| Compound | Case | Functional | Remark | Result |
|---|---|---|---|---|
| AlH(CH₃)₂Cl(ads) → AlH(CH₃)₂(ads) + Cl(ads) on CoAl(110) with mixed Al/Co termination | - | harmonic transition-state theory on RPBE//rev-vdW-DF2 | no saddle, as the path falls straight to the products; further bonds break past the saddle | log10 k_fwd (s⁻¹) at 200 °C 12.5; log10 k_fwd (s⁻¹) at 300 °C 12.4; log10 k_fwd (s⁻¹) at 400 °C 12.4; log10 kb (s⁻¹ per site, unit coverages) at 300 °C 8.0 |
| HF(ads) → F(ads) + H(ads) on Mo(110) at 10.7 nm⁻² O precoverage | 1.12 nm² cell | harmonic transition-state theory on r2SCAN+rVV10//rev-vdW-DF2 | the same calculation in rev-vdW-DF2 missed its lab check on clean surfaces' barriers; the layer has a lower arrangement that the search missed | log10 k_fwd (s⁻¹) at 200 °C 6.4; log10 k_fwd (s⁻¹) at 300 °C 7.6; log10 k_fwd (s⁻¹) at 400 °C 8.4; log10 of the reactive uptake coefficient at 300 °C, excluding site blocking by the layer -3.3 |
| elementary step OSiO* → SiO* + O* on the Si-terminated (011) surface of MnP-type RhSi (axes b < a < c) | - | harmonic transition-state theory on RPBE//rev-vdW-DF2 | - | log10 k_fwd (s⁻¹) at 200 °C 0.6; log10 k_fwd (s⁻¹) at 300 °C 2.8; log10 k_fwd (s⁻¹) at 400 °C 4.4; log10 kb (s⁻¹ per site, unit coverages) at 300 °C 13.0 |
| cyclo[C(CH₂CH)CH(O)CHCHCHCH]* → cyclo[C(CHCH)CH(O)CHCHCHCH]* + H* on Ru(101̄1) | - | harmonic transition-state theory on RPBE//rev-vdW-DF2 | - | log10 k_fwd (s⁻¹) at 200 °C 11.0; log10 k_fwd (s⁻¹) at 300 °C 11.4; log10 k_fwd (s⁻¹) at 400 °C 11.6; log10 kb (s⁻¹ per site, unit coverages) at 300 °C 6.2 |